First-principles data

We ran r2SCAN on the Mo Σ17(334) grain boundary and found that its interfacial energy of the grain boundary is 2.04 J m-2, its excess volume is 0.212 Å and its specific grain boundary resistance is 0.707 fΩ m².
When an intergranular boundary parallel to (21-30) in Ru is calculated with r2SCAN, the interfacial energy of the grain boundary is 1.869 J m-2 and the excess volume is 0.314 Å.
We ran r2SCAN on the Σ19(331) boundary in copper and found that its interfacial energy of the grain boundary is 0.916 J m-2, its excess volume is 0.262 Å and its specific grain boundary resistance is 0.204 fΩ m².